Simulation summary

B2 RuTi, V_Ti×, periodic cell with 32 atoms | LDA | density of states N(E) averaged over approximately E_F ± 0.4 eV 0.389 states/eV per atom
BrCl3Cu4 in P-43m | LDA | formation enthalpy -0.50 eV atom⁻¹
Al7Cu2Ru5 in P4/mmm, Ge_Al (site 2 of 4), 14.3% Ge-doped | SCAN | density of states N(E) averaged over approximately E_F ± 0.4 eV 0.381 states/eV per atom
AlGaN5ScY2 in Cm | PET-MAD-S 1.6 (machine-learned potential) | G_H 61.34 GPa | Young's modulus E in the Hill approximation 164.4 GPa | highest phonon frequency at q = 0 for the cell used in the calculation 709.6 cm⁻¹ | enthalpy of mixing ΔH_mix from the Cm end members Y3GaAlN5 and Sc3GaAlN5 25.99 meV per atom | Poisson's ratio from the Hill-averaged bulk and shear moduli 0.340 | polycrystalline longitudinal elastic wave velocity v_l 6.821 km/s
MgO5Sn2(001) in Cmcm, t_film = 5.1 Å | GGA-PBEsol | mean nearest-neighbour distance 1.958 Å | slab thickness between the outermost nuclei 3.613 Å | min. internuclear distance 1.876 Å
HgK2O2(100) in I4/mmm, t_film = 3.9 Å | PBE+D3(BJ) (remark: doubtful: it includes the strain energy of another functional's geometry) | surface formation energy 0.42 J/m2
HfSe2Te2Ti in P2/m, two-dimensional crystal, 2 layers thick | LDA | density of states N(E) averaged over approximately E_F ± 0.2 eV 0.297 states/eV per atom
Al2InP3 in Pmm2, V_P× (site 4 of 4), periodic cell with 24 atoms | GGA-PBE | calculated gap between the highest occupied and lowest unoccupied levels 0.000 eV
2H-SnS2 in P-3m1, sheet, 4 layers | PET-MAD-S 1.6+D3(BJ) (machine-learned potential) | cleavage energy 0.30 J/m2
Zr2AlN in P63/mmc, Ge substituting for Al, 12.5% Ge | GGA-PBE | lattice parameter a 3.249 Å | cell length c 14.37 Å | mean dopant-site bond length (CN = 12) 3.100 Å | change in average atomic volume -0.552 %
BaSrZnWO6 in F-43m | r²SCAN (remark: doubtful: the cell and its end members may not have kept one structure) | enthalpy of mixing ΔH_mix from the Fm-3m end members Sr2ZnWO6 and Ba2ZnWO6 6.246 meV per atom
AlCu2InO4 in P-3m1, V_Cu×, 32-site supercell, all Δμ = 0 relative to the elemental phases | GGA-PBE | energy of formation 1.00 eV
TaW in C2/m | EAM (force field) | volume 16.8 A^3/atom
NbW3S4Se4 in Cm | rev-vdW-DF2 | density of states N(E) averaged over approximately E_F ± 0.4 eV 0.366 states/eV per atom
Al2As2InP(010) in Cm, t_film = 8.1 Å | PBE+D4 | ionization potential (IP) 5.26 eV
Al4Sb3As in P-43m | GGA-PBE | harmonic average of the effective mass of holes over crystal directions 0.165 m₀ | enthalpy of mixing ΔH_mix from the F-43m end members AlAs and AlSb 23.16 meV per atom
GaAlN2 in P3m1, neutral N vacancy (next to 3 Al and 1 Ga), 32-atom cell, from the pure elements | GGA-PBE | energy of formation 5.08 eV
Al2N3Y in P-3m1 | HSE06@PBE | calculated largest gap near E_F 1.840 eV | calculated gap between the highest occupied and lowest unoccupied levels 1.840 eV
C2HfN3Zr4 in Cm, H_i×, periodic cell with 30 atoms | GGA-PBE | density of states N(E) averaged over approximately E_F ± 0.4 eV 0.256 states/eV per atom
LiNbO3-type ZnGeO3 in R3c | rigid-ion Morse (force field) | volume 9.4 A^3/atom
In2GaSb3 in Imm2 | PET-OMAD-S (machine-learned potential) (remark: without LO-TO splitting) | highest optical phonon frequency at Γ 201 cm⁻¹
fergusonite LaNbO4 in C2/c, (010) surface, 11.4 Å film | HSE06@PBE | conduction band minimum below the vacuum level 2.37 eV
S4SnZr in P2/m | LDA | lowest optical-branch frequency at the BZ center (negative for an imaginary mode) 45.14 cm⁻¹
Mg2SSe in R3m, In_Mg (next to 3 S and 1 Se), site fraction 1/14 | HSE | calculated largest gap near E_F 2.137 eV | calculated gap between the highest occupied and lowest unoccupied levels 0.552 eV | total spin magnetic moment of the cell 0.981 Bohr magnetons | highest spin moment of any atom 0.300 Bohr magnetons